Relaxed structures from a DFT study of these cases, among others:
- the reaction H(surface) + HCl(g) → Cl(surface) + H2(g) on 4H-SiC(0001), with one H on each top Si atom, after replacing 1.0 H per nm² by Cl
- the reaction H(surface) + 1/2 Cl2(g) → Cl(surface) + 1/2 H2(g) on 4H-SiC(0001), with one H on each top Si atom, after replacing 1.0 H per nm² by Cl
- the removal of one surface atom as SiCl(g) on 4H-SiC(0001), with one H on each top Si atom, after replacing 1.0 H per nm² by Cl
- the removal of one surface atom as SiH(g) on 4H-SiC(0001), with one H on each top Si atom
- the reaction H(surface) + HCl(g) → Cl(surface) + H2(g) on 4H-SiC(0001), with one H on each top Si atom, after replacing 3.1 H per nm² by Cl
- the reaction H(surface) + 1/2 Cl2(g) → Cl(surface) + 1/2 H2(g) on 4H-SiC(0001), with one H on each top Si atom, after replacing 3.1 H per nm² by Cl
- the removal of one surface atom as SiCl(g) on 4H-SiC(0001), with one H on each top Si atom, after replacing 3.1 H per nm² by Cl
- the reaction H(surface) + HCl(g) → Cl(surface) + H2(g) on 4H-SiC(0001), with one H on each top Si atom, after replacing 6.1 H per nm² by Cl

They can include metastable forms and reference structures, such as a clean host or a free molecule. Learned potentials proposed many of the starting structures, and made any amorphous part.

The surface at one coverage (C48ClH23Si48), relaxed in r2SCAN+rVV10 with the first 36 atoms held:
120
Lattice="10.6518 0 0 -5.3259 9.2248 0 0 0 30" pbc="T T F"
H 0 0 2
H 5.326 0 2
H 2.663 1.537 2
H 7.989 1.537 2
H 0 3.075 2
H 5.326 3.075 2
H -2.663 4.612 2
H 2.663 4.612 2
H 0 6.15 2
H 5.326 6.15 2
H -2.663 7.687 2
H 2.663 7.687 2
C 0 0 3.098
C 5.326 0 3.098
C 2.663 1.537 3.098
C 7.989 1.537 3.098
C 0 3.075 3.098
C 5.326 3.075 3.098
C -2.663 4.612 3.098
C 2.663 4.612 3.098
C 0 6.15 3.098
C 5.326 6.15 3.098
C -2.663 7.687 3.098
C 2.663 7.687 3.098
Si 3.551 0 3.729
Si 8.877 0 3.729
Si 0.888 1.537 3.729
Si 6.214 1.537 3.729
Si -1.775 3.075 3.729
Si 3.551 3.075 3.729
Si 0.888 4.612 3.729
Si 6.213 4.612 3.729
Si -1.775 6.15 3.729
Si 3.551 6.15 3.729
Si -4.438 7.687 3.729
Si 0.888 7.687 3.729
C 3.551 0 5.616
C 8.876 0 5.617
C 0.888 1.537 5.617
C 6.214 1.537 5.617
C -1.776 3.074 5.617
C 3.551 3.075 5.616
C 0.887 4.612 5.616
C 6.213 4.612 5.617
C -1.776 6.149 5.616
C 3.55 6.15 5.616
C -4.439 7.688 5.616
C 0.888 7.687 5.617
Si 0 0 6.245
Si 5.327 0 6.245
Si 2.664 1.537 6.244
Si 7.989 1.537 6.246
Si 0 3.074 6.245
Si 5.327 3.075 6.245
Si -2.663 4.612 6.245
Si 2.663 4.612 6.243
Si 0 6.149 6.244
Si 5.326 6.15 6.244
Si -2.663 7.687 6.243
Si 2.663 7.688 6.245
C 0 0 8.129
C 5.327 -0.001 8.129
C 2.664 1.537 8.126
C 7.989 1.537 8.133
C 0 3.074 8.129
C 5.327 3.075 8.129
C 2.663 4.612 8.125
C 7.988 4.612 8.129
C -0.001 6.148 8.126
C 5.325 6.151 8.126
C -2.663 7.687 8.125
C 2.662 7.687 8.129
Si 1.777 0 8.761
Si -0.886 1.537 8.765
Si 4.439 1.537 8.764
Si 1.777 3.074 8.761
Si 7.1 3.076 8.765
Si -0.888 4.612 8.764
Si 4.438 4.613 8.761
Si 1.774 6.148 8.761
Si -3.552 6.151 8.761
Si -0.888 7.686 8.761
Si 4.438 7.687 8.764
Si 1.774 9.223 8.765
C 1.777 0 10.649
C 1.777 3.074 10.649
C 4.438 4.614 10.649
C 1.774 6.148 10.649
C -3.552 6.151 10.649
C -0.888 7.685 10.649
C 7.101 0 10.665
C -0.888 1.537 10.665
C 4.439 1.537 10.656
C 7.101 3.074 10.665
C -0.888 4.611 10.656
C 4.438 7.687 10.656
Si 7.989 1.537 11.249
Si 2.662 1.537 11.271
Si 0.007 3.079 11.277
Si 5.319 3.077 11.277
Si -2.662 4.62 11.277
Si 2.663 4.612 11.268
Si 0 6.15 11.271
Si 5.326 6.149 11.271
Si -2.663 7.687 11.268
Si 2.664 7.679 11.277
Si -5.319 9.219 11.277
Si -0.007 9.221 11.277
H 2.658 1.537 12.76
H 0.033 3.088 12.764
H 5.297 3.095 12.764
H -2.667 4.647 12.764
H 2.663 4.612 12.758
H 5.328 6.145 12.76
H 0.002 6.153 12.76
H -2.663 7.687 12.758
H 2.659 7.651 12.764
H -5.293 9.21 12.764
H -0.029 9.203 12.764
Cl 7.989 1.537 13.322

The surface at one coverage (C48Cl3H21Si48), relaxed in r2SCAN+rVV10 with the first 36 atoms held:
120
Lattice="10.6518 0 0 -5.3259 9.2248 0 0 0 30" pbc="T T F"
H 0 0 2
H 5.326 0 2
H 2.663 1.537 2
H 7.989 1.537 2
H 0 3.075 2
H 5.326 3.075 2
H -2.663 4.612 2
H 2.663 4.612 2
H 0 6.15 2
H 5.326 6.15 2
H -2.663 7.687 2
H 2.663 7.687 2
C 0 0 3.098
C 5.326 0 3.098
C 2.663 1.537 3.098
C 7.989 1.537 3.098
C 0 3.075 3.098
C 5.326 3.075 3.098
C -2.663 4.612 3.098
C 2.663 4.612 3.098
C 0 6.15 3.098
C 5.326 6.15 3.098
C -2.663 7.687 3.098
C 2.663 7.687 3.098
Si 3.551 0 3.729
Si 8.877 0 3.729
Si 0.888 1.537 3.729
Si 6.214 1.537 3.729
Si -1.775 3.075 3.729
Si 3.551 3.075 3.729
Si 0.888 4.612 3.729
Si 6.213 4.612 3.729
Si -1.775 6.15 3.729
Si 3.551 6.15 3.729
Si -4.438 7.687 3.729
Si 0.888 7.687 3.729
C 3.551 0 5.617
C 8.877 -0.001 5.617
C 0.888 1.538 5.617
C 6.214 1.537 5.617
C -1.775 3.074 5.617
C 3.551 3.075 5.617
C 0.887 4.612 5.617
C 6.214 4.612 5.616
C -1.776 6.15 5.617
C 3.55 6.15 5.616
C -4.438 7.688 5.616
C 0.887 7.687 5.617
Si 0.001 0 6.245
Si 5.326 0 6.247
Si 2.663 1.538 6.245
Si 7.989 1.536 6.245
Si 0 3.075 6.247
Si 5.326 3.074 6.245
Si -2.663 4.612 6.245
Si 2.662 4.612 6.245
Si -0.001 6.15 6.245
Si 5.326 6.15 6.242
Si -2.663 7.688 6.245
Si 2.662 7.687 6.245
C 0.001 0 8.128
C 5.326 -0.001 8.132
C 2.664 1.538 8.13
C 7.99 1.536 8.13
C 0 3.075 8.132
C 5.327 3.074 8.128
C -2.663 4.611 8.128
C 2.662 4.612 8.128
C -0.002 6.149 8.13
C 5.326 6.149 8.122
C -2.663 7.688 8.128
C 2.662 7.686 8.128
Si 1.775 0 8.762
Si -0.886 1.536 8.765
Si 4.44 1.538 8.765
Si 1.776 3.076 8.765
Si 7.101 3.074 8.762
Si -0.89 4.611 8.765
Si 4.439 4.613 8.76
Si 1.775 6.149 8.762
Si 7.1 6.149 8.76
Si -0.89 7.687 8.765
Si 4.439 7.686 8.76
Si 1.776 9.222 8.765
C 4.439 4.614 10.645
C 7.099 6.149 10.645
C 4.439 7.684 10.645
C 1.777 0.002 10.655
C 7.103 -0.001 10.662
C 4.437 1.538 10.661
C 9.763 1.535 10.661
C 1.777 3.074 10.662
C 7.103 3.071 10.655
C -0.889 4.614 10.662
C 1.772 6.149 10.655
C -0.888 7.685 10.662
Si 2.663 1.537 11.248
Si 7.989 1.537 11.248
Si 0 6.149 11.248
Si 5.326 -0.001 11.289
Si 0 3.074 11.289
Si 5.325 3.083 11.279
Si 2.671 4.615 11.279
Si 7.982 4.617 11.279
Si 5.326 6.149 11.268
Si -2.67 7.682 11.279
Si 2.671 7.683 11.279
Si 5.325 9.216 11.279
H 5.326 -0.001 12.768
H 0 3.074 12.768
H 5.33 3.112 12.762
H 2.694 4.635 12.762
H 7.953 4.627 12.762
H 5.326 6.149 12.756
H -2.698 7.671 12.762
H 2.695 7.663 12.762
H 5.33 9.185 12.762
Cl 2.66 1.533 13.317
Cl 7.987 1.54 13.317
Cl 0.004 6.149 13.317

The surface at one coverage (C48Cl6H18Si48), relaxed in r2SCAN+rVV10 with the first 36 atoms held:
120
Lattice="10.6518 0 0 -5.3259 9.2248 0 0 0 30" pbc="T T F"
H 0 0 2
H 5.326 0 2
H 2.663 1.537 2
H 7.989 1.537 2
H 0 3.075 2
H 5.326 3.075 2
H -2.663 4.612 2
H 2.663 4.612 2
H 0 6.15 2
H 5.326 6.15 2
H -2.663 7.687 2
H 2.663 7.687 2
C 0 0 3.098
C 5.326 0 3.098
C 2.663 1.537 3.098
C 7.989 1.537 3.098
C 0 3.075 3.098
C 5.326 3.075 3.098
C -2.663 4.612 3.098
C 2.663 4.612 3.098
C 0 6.15 3.098
C 5.326 6.15 3.098
C -2.663 7.687 3.098
C 2.663 7.687 3.098
Si 3.551 0 3.729
Si 8.877 0 3.729
Si 0.888 1.537 3.729
Si 6.214 1.537 3.729
Si -1.775 3.075 3.729
Si 3.551 3.075 3.729
Si 0.888 4.612 3.729
Si 6.213 4.612 3.729
Si -1.775 6.15 3.729
Si 3.551 6.15 3.729
Si -4.438 7.687 3.729
Si 0.888 7.687 3.729
C 3.549 0.002 5.619
C 8.879 0 5.615
C 0.89 1.537 5.619
C 6.214 1.537 5.617
C -1.773 3.075 5.615
C 3.549 3.073 5.619
C 0.887 4.613 5.617
C 6.213 4.61 5.615
C 3.549 6.147 5.615
C -1.777 6.152 5.615
C -4.439 7.686 5.617
C 0.887 7.689 5.615
Si 0.003 0 6.246
Si 5.325 0.002 6.246
Si 7.992 1.537 6.242
Si 0.002 3.075 6.246
Si 5.325 3.073 6.246
Si -2.663 4.612 6.24
Si 2.662 4.61 6.246
Si 5.324 6.147 6.242
Si -0.001 6.152 6.242
Si -2.664 7.689 6.246
Si 2.663 7.687 6.24
Si 2.663 1.537 6.256
C 0.003 -0.001 8.131
C 5.324 0.002 8.131
C 7.993 1.537 8.121
C 0.003 3.075 8.131
C 5.324 3.071 8.131
C -2.663 4.612 8.117
C 2.661 4.609 8.131
C 5.324 6.146 8.121
C -0.002 6.153 8.121
C -2.665 7.689 8.131
C 2.663 7.687 8.117
C 2.663 1.537 8.152
Si 7.105 0 8.754
Si -0.886 1.537 8.762
Si 4.441 1.537 8.782
Si 1.774 3.077 8.782
Si 7.105 3.074 8.754
Si -0.89 4.616 8.754
Si 4.437 4.611 8.762
Si 7.099 6.146 8.754
Si 1.773 6.153 8.754
Si -0.888 7.688 8.762
Si 4.436 7.683 8.754
Si -3.552 9.222 8.782
C 7.106 -0.001 10.635
C 7.106 3.074 10.635
C -0.89 4.616 10.635
C 7.099 6.145 10.635
C 1.773 6.153 10.635
C 4.436 7.682 10.636
C -0.882 1.536 10.658
C 4.447 1.536 10.696
C 1.771 3.082 10.696
C 4.435 4.606 10.658
C -0.89 7.691 10.658
C -3.555 9.216 10.696
Si 2.663 1.536 11.326
Si 7.986 1.536 11.277
Si -0.021 3.088 11.263
Si 5.348 3.085 11.263
Si -2.663 4.611 11.269
Si 2.661 4.636 11.263
Si 0.002 6.146 11.277
Si 5.328 6.152 11.277
Si -2.664 7.662 11.263
Si 2.663 7.686 11.269
Si 0.022 9.213 11.263
Si 5.305 9.21 11.263
H -2.663 4.611 12.741
H 2.663 7.686 12.742
H 2.663 1.536 12.805
H 7.981 1.536 12.751
H 0.004 6.142 12.751
H 5.33 6.156 12.751
Cl -0.161 3.16 13.314
Cl 5.481 3.17 13.314
Cl 2.669 4.794 13.314
Cl -2.657 7.504 13.314
Cl 0.155 9.127 13.313
Cl 5.165 9.137 13.314

The surface at one coverage (C48Cl9H15Si48), relaxed in r2SCAN+rVV10 with the first 36 atoms held:
120
Lattice="10.6518 0 0 -5.3259 9.2248 0 0 0 30" pbc="T T F"
H 0 0 2
H 5.326 0 2
H 2.663 1.537 2
H 7.989 1.537 2
H 0 3.075 2
H 5.326 3.075 2
H -2.663 4.612 2
H 2.663 4.612 2
H 0 6.15 2
H 5.326 6.15 2
H -2.663 7.687 2
H 2.663 7.687 2
C 0 0 3.098
C 5.326 0 3.098
C 2.663 1.537 3.098
C 7.989 1.537 3.098
C 0 3.075 3.098
C 5.326 3.075 3.098
C -2.663 4.612 3.098
C 2.663 4.612 3.098
C 0 6.15 3.098
C 5.326 6.15 3.098
C -2.663 7.687 3.098
C 2.663 7.687 3.098
Si 3.551 0 3.729
Si 8.877 0 3.729
Si 0.888 1.537 3.729
Si 6.214 1.537 3.729
Si -1.775 3.075 3.729
Si 3.551 3.075 3.729
Si 0.888 4.612 3.729
Si 6.213 4.612 3.729
Si -1.775 6.15 3.729
Si 3.551 6.15 3.729
Si -4.438 7.687 3.729
Si 0.888 7.687 3.729
C 3.553 0 5.618
C 8.875 0.001 5.616
C 0.889 1.539 5.615
C 6.213 1.536 5.618
C 3.552 3.076 5.616
C 8.876 3.073 5.617
C 0.886 4.613 5.617
C 6.214 4.609 5.616
C -1.776 6.148 5.616
C 3.55 6.152 5.614
C -4.437 7.687 5.614
C 0.886 7.687 5.618
Si 0 0.001 6.24
Si 2.666 1.539 6.244
Si 7.987 1.538 6.249
Si 0 3.075 6.245
Si 5.327 3.073 6.248
Si 2.663 4.614 6.242
Si 7.989 4.609 6.245
Si 5.327 6.149 6.239
Si -0.003 6.15 6.247
Si -2.661 7.687 6.244
Si 2.661 7.689 6.244
Si 5.327 -0.001 6.252
C 5.33 -0.001 8.145
C 10.65 0 8.117
C 2.666 1.539 8.126
C 7.986 1.54 8.138
C -0.001 3.075 8.13
C 5.326 3.071 8.135
C 2.661 4.615 8.122
C 7.989 4.607 8.131
C 5.328 6.146 8.118
C -0.005 6.15 8.134
C -2.66 7.688 8.126
C 2.66 7.688 8.127
Si 1.772 0.002 8.747
Si -3.549 6.148 8.749
Si 4.441 7.683 8.743
Si 7.109 0 8.774
Si 4.437 1.536 8.769
Si 9.764 1.535 8.757
Si 1.777 3.077 8.753
Si 7.099 3.078 8.774
Si -0.889 4.61 8.764
Si 4.436 4.612 8.751
Si 1.773 6.15 8.756
Si -0.889 7.689 8.771
C 1.769 0.002 10.615
C 9.761 1.534 10.639
C 1.778 3.08 10.633
C 4.434 4.608 10.63
C -3.544 6.146 10.625
C 1.767 6.15 10.638
C 4.443 7.677 10.61
C 7.117 0 10.682
C 4.436 1.533 10.672
C 7.095 3.083 10.685
C -0.889 4.609 10.662
C -0.888 7.693 10.678
Si 3.517 0.002 11.269
Si 0.891 1.538 11.268
Si 6.214 1.536 11.29
Si -1.769 3.064 11.273
Si 3.544 3.083 11.257
Si 0.894 4.61 11.256
Si 6.196 4.639 11.261
Si -1.785 6.149 11.267
Si 3.55 6.151 11.265
Si -4.437 7.687 11.253
Si 0.898 7.682 11.277
Si 3.591 9.203 11.26
H 0.892 1.541 12.738
H 3.547 6.158 12.735
H -4.426 7.681 12.72
Cl 3.298 0.02 13.302
Cl 6.216 1.535 13.323
Cl -1.708 2.998 13.306
Cl 3.501 3.114 13.291
Cl 0.927 4.589 13.291
Cl 6.061 4.843 13.292
Cl -1.838 6.18 13.299
Cl 0.995 7.664 13.311
Cl 3.868 9.062 13.293

The surface at one coverage (C48Cl12H12Si48), relaxed in r2SCAN+rVV10 with the first 36 atoms held:
120
Lattice="10.6518 0 0 -5.3259 9.2248 0 0 0 30" pbc="T T F"
H 0 0 2
H 5.326 0 2
H 2.663 1.537 2
H 7.989 1.537 2
H 0 3.075 2
H 5.326 3.075 2
H -2.663 4.612 2
H 2.663 4.612 2
H 0 6.15 2
H 5.326 6.15 2
H -2.663 7.687 2
H 2.663 7.687 2
C 0 0 3.098
C 5.326 0 3.098
C 2.663 1.537 3.098
C 7.989 1.537 3.098
C 0 3.075 3.098
C 5.326 3.075 3.098
C -2.663 4.612 3.098
C 2.663 4.612 3.098
C 0 6.15 3.098
C 5.326 6.15 3.098
C -2.663 7.687 3.098
C 2.663 7.687 3.098
Si 3.551 0 3.729
Si 8.877 0 3.729
Si 0.888 1.537 3.729
Si 6.214 1.537 3.729
Si -1.775 3.075 3.729
Si 3.551 3.075 3.729
Si 0.888 4.612 3.729
Si 6.213 4.612 3.729
Si -1.775 6.15 3.729
Si 3.551 6.15 3.729
Si -4.438 7.687 3.729
Si 0.888 7.687 3.729
C 3.551 0 5.617
C 8.877 0 5.617
C 0.888 1.537 5.617
C 6.214 1.537 5.617
C -1.775 3.075 5.617
C 3.551 3.075 5.617
C 0.888 4.612 5.617
C 6.214 4.612 5.617
C -1.775 6.15 5.617
C 3.551 6.15 5.617
C -4.438 7.687 5.617
C 0.888 7.687 5.617
Si 0 0 6.246
Si 5.326 0 6.246
Si 2.663 1.537 6.246
Si 7.989 1.537 6.246
Si 0 3.075 6.246
Si 5.326 3.075 6.246
Si -2.663 4.612 6.245
Si 2.663 4.612 6.246
Si 0 6.15 6.245
Si 5.326 6.15 6.246
Si -2.663 7.687 6.245
Si 2.663 7.687 6.245
C 0 0 8.129
C 5.326 0 8.129
C 2.663 1.537 8.129
C 7.989 1.537 8.129
C 0 3.075 8.129
C 5.326 3.075 8.129
C -2.663 4.612 8.129
C 2.663 4.612 8.129
C 0 6.15 8.129
C 5.326 6.15 8.129
C -2.663 7.687 8.129
C 2.663 7.687 8.129
Si 1.775 0 8.759
Si 7.101 0 8.759
Si -0.888 1.537 8.759
Si 4.438 1.537 8.759
Si 1.775 3.075 8.759
Si 7.101 3.075 8.759
Si -0.888 4.612 8.759
Si 4.438 4.612 8.759
Si -3.551 6.149 8.759
Si 1.775 6.149 8.759
Si -0.888 7.687 8.759
Si 4.438 7.687 8.759
C 1.775 0 10.647
C 7.101 0 10.647
C -0.888 1.537 10.647
C 4.438 1.537 10.647
C 1.775 3.075 10.647
C 7.101 3.075 10.647
C -0.888 4.612 10.647
C 4.438 4.612 10.647
C -3.551 6.149 10.647
C 1.775 6.149 10.647
C -0.888 7.687 10.647
C 4.438 7.687 10.647
Si 3.55 0 11.267
Si 8.876 0 11.267
Si 0.887 1.537 11.267
Si 6.213 1.537 11.267
Si -1.776 3.075 11.267
Si 3.55 3.075 11.267
Si 0.887 4.612 11.267
Si 6.213 4.612 11.267
Si -1.776 6.149 11.267
Si 3.55 6.149 11.267
Si -4.439 7.687 11.267
Si 0.887 7.687 11.267
Cl 3.55 0 13.289
Cl 8.877 -0.001 13.289
Cl 0.888 1.536 13.289
Cl 6.214 1.537 13.289
Cl -1.776 3.075 13.289
Cl 3.551 3.074 13.289
Cl 0.888 4.612 13.289
Cl 6.214 4.612 13.289
Cl -1.775 6.149 13.289
Cl 3.55 6.149 13.289
Cl -4.438 7.687 13.289
Cl 0.888 7.686 13.289
